DFT results

rev-vdW-DF2 predicts that H₆LiMnRbTl in No. 156 has a DOS within ~0.4 eV of E_F of 0.261 states/eV per atom, an electron spin polarization in an energy window around E_F of -98.30 % and a largest local magnetic moment (spin contribution) of 2.051 μB. DFT-PBEsol predicts that a neutral Zr monovacancy (14-fold site) in Ga₂NiZr₆ in No. 189 (27-atom cell) has a DOS within ~0.4 eV of E_F of 1.070 states/eV per atom. DFT (LDA) predicts that a substitutional Cd impurity at the Zn site in Ag₂Mg₅Zn in No. 55 (1 in 4) has a DOS within ~0.4 eV of E_F of 0.283 states/eV per atom. r2SCAN+SOC predicts that a neutral Rh monovacancy in La₂RhSi₃ in No. 191 (24-atom cell) has a DOS within ~0.4 eV of E_F of 0.448 states/eV per atom. SG4 gives a neutral Au monovacancy (next to 4 Au and 4 Sn) in Au₉Ca₃Sn₂ in No. 12 (28-atom cell) a DOS within ~0.4 eV of E_F of 0.386 states/eV per atom. DFT-r2SCAN gives a substitutional Ga impurity at the Si site (next to 4 Hf, 2 Si and 3 Zr) in HfSi₂Zr in No. 38 (1 in 12) a DOS within ~0.4 eV of E_F of 0.279 states/eV per atom. DFT-r2SCAN predicts that AuC₂Nb₄Sn in No. 12 has a DOS within ~0.4 eV of E_F of 0.380 states/eV per atom. DFT (LDA) gives a substitutional Ni impurity at the Co site in CoMgRuTa in No. 216 (1 in 8) a DOS within ~0.4 eV of E_F of 0.432 states/eV per atom. DFT-r2SCAN predicts that Ag5Al in Pmmn has a DOS within ~0.4 eV of E_F of 0.278 states/eV per atom. HISS gives a neutral Pt monovacancy (site 2 of 4) in AuCu₂Pt₉ in No. 123 (48-atom cell) a DOS within ~0.4 eV of E_F of 0.553 states/eV per atom. DFT-PBEsol gives a neutral Pt monovacancy in PtRhScZn in No. 216 (32-atom cell) (remark: doubtful) a DOS within ~0.4 eV of E_F of 0.409 states/eV per atom. DFT-PBEsol gives a neutral Ti monovacancy (site 1 of 3) in Al₂C₂HfTi₃ in No. 156 (32-atom cell) a DOS within ~0.4 eV of E_F of 0.541 states/eV per atom. HSE03 gives a neutral Zr monovacancy in CGeHfZr in No. 187 (32-atom cell) a DOS within ~0.4 eV of E_F of 0.266 states/eV per atom. DFT-HSE06 gives a neutral Zr monovacancy (3-fold site) in InN₃Zr₄ in No. 194 (48-atom cell) a DOS within ~0.4 eV of E_F of 0.267 states/eV per atom. DFT-PBEsol predicts that MgO₈Ti₄ in No. 119 (remark: doubtful: the average over energy may be far from the value at the Fermi level itself, and can even change the other way) has a DOS within ~0.4 eV of E_F of 0.358 states/eV per atom. DFT-HSE06 predicts that a substitutional Ni impurity at the Au site (next to 9 Au and 1 In) in Au₅In in No. 123 (1 in 20) has a DOS within ~0.4 eV of E_F of 0.291 states/eV per atom. DFT-r2SCAN predicts that a substitutional In impurity at the Sn site in Ca₂Pt₂Sn in No. 12 (1 in 6) has a DOS within ~0.4 eV of E_F of 0.438 states/eV per atom. DFT-r2SCAN predicts that CoSiZr₂ in No. 26 has a DOS within ~0.4 eV of E_F of 0.858 states/eV per atom. DFT-r2SCAN gives a neutral In vacancy in MgInAl in P4/nmm (54-atom cell) (remark: doubtful) a DOS within ~0.4 eV of E_F of 0.441 states/eV per atom. r2SCAN+rVV10 predicts that Pd2NiSe4 in Imma has a DOS within ~0.4 eV of E_F of 0.509 states/eV per atom. DFT-HSE06 gives a substitutional Ta impurity at the Nb site in Nb₂PZr in No. 63 (1 in 12) a DOS within ~0.4 eV of E_F of 0.342 states/eV per atom. DFT-HSE06 predicts that neutral antisite Pd on the As sublattice in As₂BaLaPd₂ in No. 164 (24-atom cell) has a DOS within ~0.4 eV of E_F of 0.305 states/eV per atom. DFT-r2SCAN predicts that a substitutional Pb impurity at the In site in InPd₂Yb₂ in No. 127 (1 in 6) (remark: doubtful: the average over energy may be far from the value at the Fermi level itself, and can even change the other way) has a DOS within ~0.4 eV of E_F of 4.693 states/eV per atom. DFT-r2SCAN gives a neutral native Ge interstitial in Ge₃La₂MgNi₄ in No. 115 (30-atom cell) (remark: doubtful: a label or description may not fit the structure that was computed) a DOS within ~0.4 eV of E_F of 0.593 states/eV per atom. DFT-PBEsol predicts that a substitutional Pb impurity at the Si site in Al₄CaIrSi₂ in No. 123 (1 in 8) has a DOS within ~0.4 eV of E_F of 0.231 states/eV per atom. TM predicts that AsHfRh in No. 62 has a DOS within ~0.4 eV of E_F of 0.259 states/eV per atom. DFT (LDA) gives a substitutional Ta impurity at the Cu site (site 1 of 2) in famatinite Cu₃S₄Sb (1 in 12) a DOS within ~0.4 eV of E_F of 0.275 states/eV per atom. DFT-HSE06 predicts that FeMn₄Ni₅ in No. 12 has a DOS within ~0.4 eV of E_F of 0.205 states/eV per atom, an electron spin polarization in an energy window around E_F of 9.05 % and a largest local magnetic moment (spin contribution) of 4.003 μB. DFT-HSE06 gives SrMg4Zn in Pmma a DOS within ~0.4 eV of E_F of 0.428 states/eV per atom. vdW-DF3-opt2 gives NOZr₄ in No. 109 a DOS within ~0.4 eV of E_F of 0.498 states/eV per atom. r2SCAN+SOC predicts that a neutral Zr monovacancy (site 1 of 2) in C₇Hf₄Zr₃ in No. 166 (42-atom cell) has a DOS within ~0.4 eV of E_F of 0.257 states/eV per atom. TM gives Au substituting for Co in Co2NiAg in I4/mmm (1 in 18) a DOS within ~0.4 eV of E_F of 1.044 states/eV per atom, an electron spin polarization in an energy window around E_F of -70.50 %, a total spin moment m_s of the cell of 35.1 μB and a largest local magnetic moment (spin contribution) of 1.825 μB.